RbThSe2Cl in P2_1/m, No. 11
functional: r2SCAN+rVV10
volume: 35.1 Å³ per atom

lanthanum yttrium silicide (La2YSi2) in P4/mbm, No. 127
functional: r²SCAN
volume: 27.1 Å³ per atom